Al5AsSb4 (space group R3m), -2% biaxial strain in the (0001) plane; PET-OMat-S (machine-learned potential); strain energy per atom 8.513 meV/atom; average in-plane normal stress (+ tensile, − compressive) -2.430 GPa
LaGaO3 (lanthanum gallate) (space group Imma, no. 74), -2.4% biaxial strain in (010), no Poisson relaxation; GGA-PBEsol; strain energy per atom 20.59 meV/atom; average in-plane normal stress (+ tensile, − compressive) -11.82 GPa
Ta3CN2 (space group C2/m, no. 12), under uniaxial strain of +1% in the [100] direction, other dimensions fixed; PET-OMAD-S (machine-learned potential); strain energy per atom 1.688 meV/atom; tension-positive uniaxial stress 4.965 GPa
IrRh2Co9 (space group P-62m, no. 189), (0001)-plane biaxial strain: +1.5%; MACE-MPA-0 (machine-learned potential); strain energy per atom 7.595 meV/atom; average in-plane normal stress (+ tensile, − compressive) 6.491 GPa
tetragonal perovskite lead titanium oxide, +3% uniaxial deformation along [110]; LDA; strain energy per atom 7.600 meV/atom; tension-positive uniaxial stress 6.841 GPa
In2CO (space group R-3m, no. 166), under uniaxial strain of -2.4% in the [0001] direction, other dimensions fixed; SevenNet-l3i5 (machine-learned potential); strain energy per atom 4.363 meV/atom; tension-positive uniaxial stress -4.201 GPa
ordered In0.75Ga0.25N (space group Pm, no. 6), +2% uniaxial deformation along [010]; GGA-PBEsol; strain energy per atom 2.876 meV/atom; tension-positive uniaxial stress 3.224 GPa
Zn3CdS2SeTe (space group Cm, no. 8), (001)-plane biaxial strain: +0.5%; r²SCAN; strain energy per atom 0.319 meV/atom; average in-plane normal stress (+ tensile, − compressive) 0.526 GPa
In2Ga2P3As (space group R3m), +3% uniaxial strain along [0001]; GFN1-xTB (tight binding); strain energy per atom 7.128 meV/atom; tension-positive uniaxial stress 3.155 GPa
Mg4MnO5 (space group R-3m, no. 166), under uniaxial strain of +1.6% in the [0001] direction, other dimensions fixed; MACE-MPA-0 (machine-learned potential); strain energy per atom 2.376 meV/atom; tension-positive uniaxial stress 4.725 GPa
LiNbO2 (space group P63/mmc), +1% biaxial strain in the (0001) plane; GGA-PBE; strain energy per atom 2.788 meV/atom; average in-plane normal stress (+ tensile, − compressive) 4.968 GPa
SnSi4Ge5 (space group I-4m2), -1% uniaxial strain along [110]; PET-MAD-S 1.6 (machine-learned potential); strain energy per atom 0.542 meV/atom; tension-positive uniaxial stress -0.779 GPa